Calculated properties

We ran r2SCAN+rVV10 on LiOH [P4/nmm] and found that its splitting of the top two valence bands is 0.00 eV.
When PdCuZn4 [C2/m] is calculated with r2SCAN meta-GGA, the elastic constant C46 is 1.1 GPa.
When Na2PaIrO6 [C2/m, no. 12] is calculated with r2SCAN meta-GGA, the Fermi-level density of states is 0.29 per eV per atom.
When Ba5Mg [C2/m, no. 12] is calculated with r2SCAN meta-GGA, the theoretical VBM–CBM gap is 0.00 eV.
We ran r2SCAN+U on AgCuF3 [C2/m, no. 12] and found that its silver 4d occupation number per atom is 9.9, its Ag 4d-band center vs. VBM (occupied states) is -1.29 eV, its copper 3d occupation number per atom is 9.1, its Cu 3d-band center vs. VBM (occupied states) is -3.91 eV, its fluorine 2p occupation number per atom is 5.7 and its F 2p-band center vs. VBM (occupied states) is -4.22 eV.
When NdNiSb2 [P4/nmm, no. 129] is calculated with r2SCAN meta-GGA, the Nd 5d PDOS at E_F (states/eV/Nd atom) is 0.57, the Ni 3d PDOS at E_F (states/eV/Ni atom) is 0.82, the Sb 5s PDOS at E_F (states/eV/Sb atom) is 0.029 and the Sb 5p PDOS at E_F (states/eV/Sb atom) is 0.36.
We ran r2SCAN meta-GGA on CaNF [C2/m, no. 12] and found that its elastic constant C46 is -12.4 GPa.
We ran r2SCAN meta-GGA on Co4Al3Ge [Pmmm, no. 47] and found that its principal EFG component V_zz at the Ge site is -2.76 ×10²¹ V/m², its Ge quadrupolar asymmetry parameter η_Q is 0.85, its magnitude of e²qQ/h at the Ge site is 13.1 MHz and its highest zero-field quadrupole resonance frequency of the Ge nuclei is 2.05 MHz.
When Pt2AuZn [P4/mmm, no. 123] is calculated with r2SCAN meta-GGA, the unscreened Drude plasma energy is 7.40 eV, the minimum Drude plasma frequency over polarization directions is 7.15 eV, the −Re(ε)/Im(ε) at a wavelength of 633 nm is 0.24, the solar absorptance α_s (opaque) is 32 %, the daylight transmittance of a 10 nm film is 24 % and the hyperbolic bandwidth is 0.00 eV.
When Gd2H2I3Br [P3m1, no. 156] is calculated with r2SCAN+rVV10 shifted to the HSE06 gap, the refractive index in the long-wavelength limit is 2.19, the ε_∞ is 4.78, the index of refraction at 589 nm is 2.26, the long-wavelength Δn is 0.030, the birefringence (λ = 589 nm) is 0.038 and the reciprocal dispersive power is 23.
When Cu3ScTe3 [R-3, no. 148] is calculated with r2SCAN meta-GGA, the theoretical lowest direct bandgap is 0.76 eV and the theoretical SOC-corrected band gap is 0.40 eV.
We ran r2SCAN meta-GGA on VCr2Si [P42/mmc, no. 131] and found that its mean imaginary part of the interband dielectric function from 800 to 2500 nm is 45.
We ran r2SCAN+rVV10 shifted to the HSE06 gap on Mg2SnBr6 [P-31m] and found that its threshold energy for direct absorption of 1 per micrometer is 3.70 eV, its theoretical absorption onset relative to the band gap is 0.09 eV, its threshold energy for direct absorption of 10 per micrometer is 4.30 eV, its absorption coefficient at 589 nm from direct transitions is 0.00 per μm and its maximum theoretical PV efficiency for a 0.5-micrometer-thick absorber (direct absorption only) is 0.6 %.
We ran r2SCAN meta-GGA on TiMoSb4 [Cm, no. 8] and found that its elastic constant C11 is 223 GPa, its elastic constant C12 is 55.9 GPa, its elastic constant C13 is 37.8 GPa, its elastic constant C22 is 152 GPa, its elastic constant C23 is 64.4 GPa and its elastic constant C33 is 179 GPa.
When Ca3Pt2 [P-3m1, no. 164] is calculated with r2SCAN meta-GGA, the average Bader volume per Ca atom is 15.0 Å^3 and the average Bader volume per Pt atom is 40.0 Å^3.
We ran r2SCAN+U on NiGaCrO4 [Imma, no. 74] and found that its average Bader volume per Ni atom is 8.3 Å^3, its average Bader volume per Ga atom is 8.8 Å^3, its average Bader volume per Cr atom is 7.5 Å^3 and its average Bader volume per O atom is 11.5 Å^3.
When CrVO4 [P2/c, no. 13] is calculated with HSE06 hybrid DFT, the theoretical lowest direct bandgap is 2.26 eV.
When Ba2AlAsSe5 [Pnma, no. 62] is calculated with r2SCAN+rVV10, the distance between the nearest aluminum and selenium atoms is 2.34 Å, the distance between the nearest arsenic and selenium atoms is 2.40 Å and the distance between the nearest barium and selenium atoms is 3.35 Å.
We ran r2SCAN+rVV10 shifted to the HSE06 gap on Fr2PdI2Cl4 [I4/mmm] and found that its index of refraction at 589 nm for light polarized perpendicular to the c-axis is 2.19 and its index of refraction along c at a wavelength of 589 nm is 3.66.
When Sc2Pd7Au3 [Fmmm] is calculated with r2SCAN meta-GGA, the Re ε_r at 633 nm wavelength is -0.02 and the optical dielectric constant (imaginary part, 633 nm) is 22.
We ran r2SCAN+rVV10 on Cs2Ag2TiTe4 [C222, no. 21] and found that its splitting of the top two valence bands is 0.23 eV.
When Zr3MnCo7Ir [R3m, no. 160] is calculated with r2SCAN meta-GGA, the magnitude of the Mn spin magnetic moment with spin-orbit coupling is 3.97 μ_B, the magnitude of the Ir spin magnetic moment with spin-orbit coupling is 0.40 μ_B and the total spin moment M_spin with spin–orbit coupling (SOC) is 12.78 μB per formula unit.
We ran r2SCAN meta-GGA on VPt6Au [P4/mmm, no. 123] and found that its formation energy is -0.29 eV atom⁻¹.
When Sc2Ag2In [P4/mbm, no. 127] is calculated with r2SCAN meta-GGA, the nearest-neighbour Ag–Ag distance is 2.78 Å, the distance between the nearest scandium and silver atoms is 2.82 Å and the distance between the nearest silver and indium atoms is 2.99 Å.